[HSE06 hybrid DFT] C_i near the SiO2/4H-SiC interface on the polar c-plane faces, 1.0 Å into the amorphous SiO2 from interface 1, the Si face, (0001), of 4H-SiC against SiO2, bonded to 1 H + 1 O + 1 Si at charge +2, bonded to 1 O + 3 Si at charge -2 (remark: one site in one model; the defect moves or rebonds away from this site; this method missed its lab check): transition level above valence band of 4H-SiC (+2/0) = 0.24 eV, transition level below conduction band of 4H-SiC (+2/0) = 2.89 eV, transition level above valence band of amorphous SiO2 (+2/0) = 2.47 eV, transition level below conduction band of amorphous SiO2 (+2/0) = 5.01 eV